First-principles data

TlInBiH (space group P3m1) was studied in DFT (r2SCAN), where its conduction-band effective mass equals 0.17 m₀.